Calculated properties

[DFT (r2SCAN)] Zr₂La [Cmcm]: absorptive part of the interband relative permittivity at 0.5 eV = 117, absorptive part of the interband relative permittivity at 0.75 eV = 78, absorptive part of the interband relative permittivity at 1 eV = 56, absorptive part of the interband relative permittivity at 1.25 eV = 47, absorptive part of the interband relative permittivity at 1.5 eV = 38, absorptive part of the interband relative permittivity at 2 eV = 26
[DFT (r2SCAN)] NaAg2 [Fd-3m]: absorptive part of the interband relative permittivity at 0.5 eV = 15, absorptive part of the interband relative permittivity at 0.75 eV = 32, absorptive part of the interband relative permittivity at 1 eV = 50, absorptive part of the interband relative permittivity at 1.25 eV = 26, absorptive part of the interband relative permittivity at 1.5 eV = 11, absorptive part of the interband relative permittivity at 2 eV = 5.9
[r²SCAN+rVV10] Cu6TiNbTe8 [P-4m2]: absorptive part of the interband relative permittivity at 3 eV = 9.5, absorptive part of the interband relative permittivity at 5 eV = 9.4
[DFT (r2SCAN)] Pt₆La₂P [C2/m]: absorptive part of the interband relative permittivity at 0.5 eV = 57, absorptive part of the interband relative permittivity at 0.75 eV = 45, absorptive part of the interband relative permittivity at 1 eV = 40, absorptive part of the interband relative permittivity at 1.25 eV = 33, absorptive part of the interband relative permittivity at 1.5 eV = 27, absorptive part of the interband relative permittivity at 2 eV = 20